First-principles data

RPBE ΔSCF on r2SCAN+rVV10 geometries run on clean Ru(0001) surface, surface Ru atom (bonded to 9 Ru, and to N of the adsorbate; 0.2 Å above the adsorbate-free surface's top heavy atom) beside the adsorbed product of the step SiH3(NiPr2) → SiH3* + NiPr2*, adsorption density 0.99 nm⁻² (remark: its lab check passed, but had no case like this; the product may have lower forms) finished: core-level Ru 3d5/2 binding energy (from the Fermi level, calibrated to one measured line) = 280.05 eV, core-level Ru 3d5/2 binding-energy shift (relative to the substrate's own line) = 0.05 eV